Formula & System & Method & Remark & Result \\
\hline
amorphous Si₃N₄ with 4.3×10¹⁴ cm⁻² NH₂ and 4.3×10¹⁴ cm⁻² NH & reaction [C2H3O2]* + WF6 → F* + [C2H3O2]WF5 at a full inhibitor layer of acetic acid (bound by AcOH + NH2* → C2H3O2* + NH3; 4.3 per nm²), 1.16 nm² periodic slab, gas held at 10 Pa & transition-state theory on optB88-vdW//r2SCAN+rVV10 & not checked against measurements; a higher saddle may lie on the way; from a constrained structure, not a true saddle; its edge-sharing tetrahedra may be unusually reactive; one patch of a glass that a learned potential made; the slab has a lower form; with estimated vibrations & log10 of the rate constant from the adsorbed state in s⁻¹ at 400 °C 1.4 \\
amorphous Ta₂O₅ with 4.7 OH per 100 Å² of surface & reaction [C5H7O2]* + Hf(NMe2)4 → NMe2* + [C5H7O2]Hf(NMe2)3* (Hf(NMe2)4 = tetrakis(dimethylamido)hafnium) at a full inhibitor layer of acetylacetone (enol) (bound by Hacac + OH* → C5H7O2* + H2O; 3.1 per nm²), 1.27 nm² periodic slab, gas held at 10 Pa & transition-state theory on rev-vdW-DF2//r2SCAN+rVV10 & not checked against measurements; an unconfirmed saddle; one patch of a glass that a learned potential made; the slab has a lower form; with estimated vibrations & log10 of the rate constant from the adsorbed state in s⁻¹ at 250 °C -11.4 \\
methylated amorphous SiO₂ with 2.8 Si-CH₃/nm² and 1.4 OH/nm² (model of SiOCH) & reaction Ru(tmm)(CO)3 → Ru(tmm)(CO)2* + CO (Ru(tmm)(CO)3 = tricarbonyl(trimethylenemethane)ruthenium) at a full inhibitor layer of butyltrihydroxysilane (bound by Si(nBu)(OH)3 → SiC4H11O3* + H*; 2.8 per nm²), less one molecule per cell,, 1.45 nm² periodic slab, gas held at 10 Pa & transition-state theory on ωB97M-V//r2SCAN+rVV10 & not checked against measurements; from a constrained structure, not a true saddle; one patch of a glass that a learned potential made; the slab may have a lower form; with estimated vibrations & log10 of the rate constant from the adsorbed state in s⁻¹ at 250 °C -5.5 \\
bare Ru(0001) & reaction [S]* + Hf(NMe2)4 → NMe2* + [S]Hf(NMe2)3* (Hf(NMe2)4 = tetrakis(dimethylamido)hafnium) at a full inhibitor layer of benzenethiol (bound by PhSH → C6H5* + S* + ½ H2; 1.9 per nm²), 1.57 nm² cell, gas at 10 Pa & transition-state theory on optB88-vdW//r2SCAN+rVV10 & not checked against measurements; from a constrained structure, not a true saddle; with estimated vibrations & log10 of the rate constant from the adsorbed state in s⁻¹ at 250 °C -3.6 \\
amorphous Al₂O₃ with 7.2 OH per 100 Å² of surface & reaction O-H* + MoO2Br2 → O-MoO2Br* + HBr at a full inhibitor layer of aniline (bound by aniline + OH* → C6H6N* + H2O; 4.5 per nm²), less one molecule per cell,, 1.11 nm² periodic slab, gas held at 10 Pa & transition-state theory on optB88-vdW//r2SCAN+rVV10 & not checked against measurements; from a constrained structure, not a true saddle; one patch of a glass that a learned potential made; the products lie above the transition state; the slab has a lower form; with estimated vibrations & log10 of the rate constant from the adsorbed state in s⁻¹ at 400 °C 4.5 \\
amorphous HfO₂ with 6.7 OH per 100 Å² of surface & reaction O-H* + HfCl4 → O-HfCl3* + HCl at a full inhibitor layer of benzenethiol (bound by PhSH + OH* → C6H5S* + H2O; 4.2 per nm²), 1.19 nm² periodic slab, gas held at 10 Pa & transition-state theory on ωB97M-V//r2SCAN+rVV10 & not checked against measurements; from a constrained structure, not a true saddle; one patch of a glass that a learned potential made; other bonds change too; with estimated vibrations & log10 of the rate constant from the adsorbed state in s⁻¹ at 250 °C -5.4 \\
bare W(110) & reaction Mo(NtBu)2(NMe2)2 → Mo(NtBu)2(NMe2)* + NMe2* (Mo(NtBu)2(NMe2)2 = bis(tert-butylimido)bis(dimethylamido)molybdenum) at a full inhibitor layer of (dimethylamino)trimethylsilane (bound by SiMe3(NMe2) → SiC5H14N* + ½ H2; 2.0 per nm²), 1.48 nm² cell, gas at 10 Pa & transition-state theory on optB88-vdW//r2SCAN+rVV10 & not checked against measurements; an unconfirmed saddle; its electronic state is in doubt; the inhibitors move aside, over an unknown barrier; with estimated vibrations & log10 of the rate constant from the adsorbed state in s⁻¹ at 250 °C -14.3 \\
clean Cu(111) surface & reaction Ru(tmm)(CO)3 → Ru(tmm)(CO)2* + CO* (Ru(tmm)(CO)3 = tricarbonyl(trimethylenemethane)ruthenium) at a full inhibitor layer of 1-octanethiol (bound by OctSH → C8H17S* + ½ H2; 6.1 per nm²), less one molecule per cell,, 1.48 nm² periodic slab, gas held at 10 Pa & transition-state theory on rev-vdW-DF2//r2SCAN+rVV10 & not checked against measurements; a higher saddle may lie on the way; an unconfirmed saddle; the inhibitors move aside, over an unknown barrier; with estimated vibrations & log10 of the rate constant from the adsorbed state in s⁻¹ at 250 °C -19.2 \\